DFT results

| Crystal | Space group | System | Method | Result |
|---|---|---|---|---|
| ordered Na₀.₅Li₀.₅BeSb | P3̄m1 | ε_[112̄0] = +3.6%, uniaxial | AM05 | elastic strain energy 7.081 meV/atom; longitudinal stress in uniaxial tension (+) or compression (−) 3.210 GPa |
| ordered MgTe₀.₂₅S₀.₇₅ | P4̄3m | - | PBEsol | polycrystalline shear wave velocity 2.433 km/s; Debye temperature Θ_D from the average sound velocity 279.1 K |